First-principles data

According to HSE, the (110) surface of YScAgCu in F-43m (4.8 Å film) has a density of states within about 0.2 eV of the Fermi energy of 0.758 states/eV per atom.
At the r²SCAN level, MoTa in #99 shows a cell length a of 3.203 angstrom, a lattice constant c of 9.759 angstrom, a ρ_calc of 13.78 g/cm^3, a mean nearest-neighbour (NN) spacing of 2.755 angstrom and a minimum interatomic distance of 2.720 angstrom.
According to TM, the (001) surface of IrNiSi in P4/nmm (11.9 Å film) (remark: doubtful: the cell isn't fully relaxed) has a surface energy of 2.68 J m⁻².
According to HSE, substitutional hafnium on the zirconium site (Hf_Zr) in Au4Ti3Zr in #99 (1 out of 4) has a substitution energy E_sub of -0.02 eV.
At the r²SCAN+SOC level, a neutral Ni vacancy (site 3 of 3) in WNi7 in P-6m2 (24-atom cell, W-rich) (remark: doubtful: it includes the strain energy of another functional's geometry) shows a formation energy E_f of 1.80 eV.
According to GGA-PBEsol, substitutional gold on the magnesium site (Au_Mg) in SnMg6O8 in #225 (1 out of 24) has a computed energy separation between the highest filled and lowest empty states of 0.331 eV.
According to HSE, a neutral vacant niobium site (Va_Nb) (site 3 of 4) in Nb3TaP4 in #1 (32-atom simulation cell) has a computed energy separation between the highest filled and lowest empty states of 0.000 eV.
At the GGA-PBEsol level, substitutional gallium on the zinc site (Ga_Zn) in ZnIr4Nb3 in #123 (1 out of 4) shows a density of states within about 0.4 eV of the Fermi energy of 0.751 states/eV per atom.
At the r²SCAN level, Al substituting for Ga in Ti6ZnGa in Pm-3 (1 in 4) shows a substitution energy E_sub of 0.46 eV.
According to r²SCAN, a neutral vacant hafnium site (Va_Hf) in HfTiO4 (hafnium titanate) in #4 (24-atom simulation cell) has a net magnetic moment of the simulation cell (spin only) of 2 Bohr magnetons and a largest local spin magnetic moment μ_spin of 0.713 Bohr magnetons.
At the HSE level, a (110) film of Au3Hf2 (roughly 7 Å in thickness, outermost Au sites occupied by Hg) shows a computed VBM–CBM gap of 0.00 eV.
According to GGA-PBEsol, a neutral vacant strontium site (Va_Sr) in InSrGeH in #156 (relative to the pure elements, supercell of 36 atoms) (remark: doubtful) has a formation energy E_f of 3.68 eV.
At the r²SCAN level, the (001) surface of GaAl4N5 in Immm (7.2 Å film) shows a conduction band minimum below the vacuum level of 3.66 eV.
According to HSE, the (010) surface of Pd3Pt4 in #71 (5.9-Å-thick slab) has a vacuum work function of 5.56 eV.
According to MACE-MPA-0 (machine-learned potential), the (100) surface of CuThPO in #129 (3.9-Å-thick slab) has a surface energy of 1.02 J m⁻².
According to r²SCAN, ZnTiF6 in Fm-3m has a computed largest spacing between adjacent energy levels near the Fermi level of 4.686 eV and a computed energy separation between the highest filled and lowest empty states of 4.686 eV.